Formula	Case	Theory	Remark	Result
SO2Cl2 adsorbed on bare Cu(111)	coverage 1.14 per nm², reacted: split into SO2 (on Cu) and 2 × Cl (on Cu), 2 S-Cl bonds opened	r2SCAN+rVV10	-	net Bader charge on the adsorbate's original atoms -1.57 e; work function change on adsorption -0.12 eV
Br2 adsorbed on a bare NiAl(110) slab	coverage 1.08 per nm², reacted: split into 2 × Br (on Al and Ni), 1 Br-Br bond opened	r2SCAN+rVV10	-	net Bader charge on the adsorbate's original atoms -1.23 e; work function change on adsorption -0.24 eV
Cl2 on unpassivated, bare Rh(111)	coverage 1.01 per nm², reacted: split into 2 × Cl (on Rh), 1 Cl-Cl bond opened	r2SCAN+rVV10	-	net Bader charge on the adsorbate's original atoms -0.82 e; work function change on adsorption -0.04 eV
adsorbed F2 on the hydroxylated (-111) surface of monoclinic ZrO2, with 4.5 bridging OH groups per nm²	coverage 0.75 per nm², reacted: split into 2 × F (on Zr), 1 F-F bond opened	r2SCAN+rVV10	-	net Bader charge on the adsorbate's original atoms -1.51 e; vacuum level shift on adsorption 0.37 eV
SnCl4 adsorbed on bare W(110)	coverage 0.88 per nm², reacted: split into Sn (on W) and 4 × Cl (on W), 4 Sn-Cl bonds opened	r2SCAN+rVV10	-	net Bader charge on the adsorbate's original atoms -2.51 e; work function change on adsorption -0.42 eV
ClF3 adsorbed on bare CoSi2(111), ending in a Si-Co-Si trilayer	coverage 0.91 per nm², reacted: split into Cl (on Si) and 3 × F (on Si), 3 Cl-F bonds opened	r2SCAN+rVV10	distant slab atoms move, so it may depend on the cell's size	net Bader charge on the adsorbate's original atoms -3.40 e; work function change on adsorption 0.19 eV
GeH4 adsorbed on bare Ir(111)	coverage 0.98 per nm², reacted: split into GeH (on Ir) and 3 × H (on Ir), 3 Ge-H bonds opened	r2SCAN+rVV10	-	net Bader charge on the adsorbate's original atoms 0.29 e; work function change on adsorption -0.67 eV